Simulation summary

Within SevenNet-l3i5 (machine-learned potential), intermetallic CrRh2 (P63/mmc, #194) is found to have a lowest optical phonon frequency at Γ (imaginary shown as negative) of 51.42 cm⁻¹.

TiNbCoSi2 (titanium niobium cobalt silicide) (I-4m2, #119) (under 7.5 GPa pressure) was studied in HSE06 (remark: without LO-TO splitting), where its highest-frequency Γ mode without LO–TO splitting equals 600 cm⁻¹.

ZnIn4P4Se (R3m) was studied in PBEsol, where its m_e* equals 0.05 m0.

Within r2SCAN, BaMgHg2Al2 (P-3m1) is found to have a lowest optical phonon frequency at Γ (imaginary shown as negative) of 35.49 cm⁻¹.

Within r2SCAN+D3(BJ)-ATM, ZnSc2GeO6 (R3, #146) (remark: doubtful: it includes the strain energy of another functional's geometry) is found to have a formation enthalpy of -2.80 eV atom⁻¹.

Within MS1, BiNbO4 (I41/amd) is found to have a formation enthalpy of -2.10 eV atom⁻¹.

Ca2ZnO3 (calcium zinc oxide) (P-3m1, #164) was studied in r2SCAN+D4, where its average volume per atom equals 12.2 A^3/atom.

Within r2SCAN, intermetallic Ti2CuAg3 (P-6m2, #187) (+0.75% (11-20) biaxial strain) is found to have a lowest optical phonon frequency at Γ (imaginary shown as negative) of 36.47 cm⁻¹.

NbWHfC3 (niobium tungsten hafnium carbide) (P3m1, #156) was studied in HSE06, where its single-crystal elastic constant C33 equals 332.7 GPa, its single-crystal elastic constant C44 equals 71.62 GPa, its isotropic Poisson ratio (VRH) equals 0.354, its polycrystalline longitudinal sound velocity equals 5.708 km/s, its transverse wave speed c_T in a polycrystalline solid equals 2.716 km/s and its Debye temperature derived from elastic moduli equals 377.1 K.

intermetallic Fe2Pt3Co (C2/m, #12) was studied in N12, where its formation enthalpy equals -0.15 eV atom⁻¹.

intermetallic Mo2Al3 (P4/m, #83) was studied in r2SCAN, where its bulk resistivity at room temperature equals 39.8 μΩ·cm.

Within optB88-vdW, Mo3S4Se2 (Cm, #8) (with the lattice vectors of Hf3S4Se2) is found to have a computed bandgap energy of 0.00 eV.

Within r2SCAN+SOC, Na3Cu2AuC6 (sodium copper gold carbide) (C2/m, #12) is found to have a harmonic mean of the directional hole effective masses of 1.388 m0.

Within r2SCAN+D3(BJ)-ATM+SOC, ordered BeS0.2Se0.8 (R3m, #160) is found to have a harmonic mean of the directional hole effective masses of 0.404 m0.

ZnGeO3 (P-1) (on the lattice of ZnTiO3) was studied in PBEsol (remark: without LO-TO splitting), where its highest-frequency Γ mode without LO–TO splitting equals 785 cm⁻¹.

Within PBEsol, KYSeTe (R3m) is found to have an average volume per atom of 31.1 A^3/atom.

In5P3Sb2 (I-4m2) was studied in HSE06, where its computed direct gap E_g,dir equals 0.507 eV.

ScAlN2 (Pmmn) was studied in SCAN (remark: doubtful: it includes the strain energy of another functional's geometry), where its formation enthalpy equals -1.78 eV atom⁻¹.

Hf2WTiSi4 (hafnium tungsten titanium silicide) (Pmm2, #25) was studied in BEEF-vdW, where its density of states N(E) averaged over approximately E_F ± 0.2 eV equals 0.588 states/eV per atom.

Within MS2, AlGa2AsS3 (Cm, #8) is found to have a formation enthalpy of -0.74 eV atom⁻¹.

Within PET-MAD-S 1.6 (machine-learned potential), ordered In0.5Ga0.5S0.5Te0.25Se0.25 (Pm, #6) (remark: doubtful: it relaxed to a cell whose proportions differ from the given one's by over 8%) is found to have an average volume per atom of 26.9 A^3/atom.

Within PBEsol, SrCuSi (strontium copper silicide) (P-6m2, #187) is found to have a bulk resistivity at room temperature of 18.5 μΩ·cm.

Within PET-OMat-S (machine-learned potential), intermetallic Sc2Co3Ga (R-3m, #166) (uniaxial strain ∥ [1-100]: +1%) (remark: without LO-TO splitting) is found to have a highest-frequency Γ mode without LO–TO splitting of 333 cm⁻¹.

LaCoAl4Ge2 (R-3m) was studied in PBEsol (remark: without LO-TO splitting), where its highest-frequency Γ mode without LO–TO splitting equals 337 cm⁻¹.

Within MS1, RbRhTe2 (rubidium rhodium telluride) (R3m, #160) is found to have a m_e* of 0.26 m0.

Within PET-OMAD-S (machine-learned potential), ordered CaS0.25Se0.75 (Cmmm, #65) (-1.2% (001) biaxial strain) is found to have an average volume per atom of 24.1 A^3/atom.

half-Heusler MgPtSb (F-43m) (+1% biaxial strain in the (110) plane, other dimensions held) was studied in PET-OMat-S (machine-learned potential), where its lowest optical phonon frequency at Γ (imaginary shown as negative) equals 114.3 cm⁻¹.

Hf2In2N (hafnium indium nitride) (R-3m, #166) (under 8 GPa pressure) was studied in r2SCAN, where its ΔV/V_0 equals -5.715 %.

Within r2SCAN, InAsO2 (R-3m, #166) (with the lattice vectors of InScO2) is found to have a density of states N(E) averaged over approximately E_F ± 0.2 eV of 0.160 states/eV per atom and a ⟨v_F⟩ of 10.01 10⁵ m/s.

intermetallic PtLi2In (P4/mmm, #123) (with the lattice vectors of PtAu2In) was studied in r2SCAN, where its phonon-limited basal-plane resistivity at room temperature equals 13.64 μΩ·cm, its phonon-limited resistivity along the c axis at room temperature equals 23.64 μΩ·cm, its electron-phonon mass enhancement parameter λ equals 0.589 and its electron MFP at room temperature equals 7.447 nm.

In experiments on YBa2SbO6 (Fm-3m), the static permittivity is 25 (cubic). Within r2SCAN+D3(BJ), double perovskite YBa2SbO6 is found to have a total (electronic + ionic) dielectric constant of 20.9.

Within r2SCAN, In2Al3As4P (R3m) is found to have an average volume per atom of 24.5 A^3/atom.